We ran r2SCAN meta-GGA on In2Hf2O7 (space group C2/m) and found that its median optical transition energy is 9.116 eV.
We ran DFT (PBEsol) on PbCu3InS4 (space group Ama2) (on the lattice of BaCu3InS4) and found that its median optical transition energy is 3.104 eV.